Simulation summary

Task: estimate the PBEsol result for BaMgYWO6 (space group Cm).
Answer: bulk elastic modulus 146 GPa